DFT results

Q: What does HSE06@PBE give for SnGeSiSe6 in P2?
A: The theoretical band gap is 1.05 eV.

Q: What does RPBE give for PdNiAg$_{2}$ in Pmmm, No. 47 (+1.6% biaxial strain in the (010) plane)?
A: The density of states within about 0.2 eV of the Fermi level is 1.010 states/eV per atom, the spin polarisation near the Fermi level is -61.05 %, the largest spin moment on one atom is 0.455 μB, the energy relative to the unstrained cell is 1.957 meV/atom and the mean in-plane stress, positive in tension is 1.116 GPa.

Task: estimate the PBE+D3 result for CaGa$_{2}$P$_{2}$ in P6$_{3}$/mmc, No. 194 (+2.4% biaxial strain in the (0001) plane).
Answer: theoretical band gap 0.00 eV

Task: estimate the DFT-PBEsol result for PdNiGe2 in P21/m.
Answer: lattice constant a 5.521 Å, lattice constant b 3.506 Å, lattice constant c 5.988 Å, density 8.893 g/cm³, mean distance to the nearest neighbour 2.386 Å and β of the conventional cell 90.31 °

Task: estimate the PET-OMAD-S (machine-learned potential) result for GaY$_{2}$BN$_{4}$ in P3m1, No. 156.
Answer: volume 13.3 Å³/atom

Task: estimate the hybrid DFT (HSE06) result for GaSc$_{5}$N$_{6}$ in P$\bar{6}$m2, No. 187 (+1.5% uniaxial strain along [0001]).
Answer: theoretical smallest direct gap 2.447 eV

Task: estimate the Stillinger-Weber (force field) result for gallium mononitride (GaN) (+2.4% biaxial strain in the (11-20) plane, other dimensions held).
Answer: energy relative to the unstrained cell 19.55 meV/atom and mean in-plane stress, positive in tension 10.98 GPa

Task: estimate the DFT (LDA) result for Zr4Hf3N7 in C2/m.
Answer: density of states within about 0.4 eV of the Fermi level 0.298 states/eV per atom

Task: estimate the DFT-PBE result for Y$_{2}$CoSi$_{2}$ in C2/m, No. 12.
Answer: volume 18.9 Å³/atom

Q: What does DFT-PBEsol give for MgZnSSe in P3m1 (at 3 GPa)?
A: The hole mass (harmonic mean over directions) is 0.397 m_e.

Q: What does DFT-PBEsol give for AgAuCo2In8 in P422 (remark: doubtful)?
A: The density of states within about 0.4 eV of the Fermi level is 0.672 states/eV per atom.

Task: estimate the DFT-PBEsol result for LiNbO3-type zinc metagermanate in R3c, No. 161 (-1% biaxial strain in the (0001) plane).
Answer: strain normal to the (0001) plane 0.791 %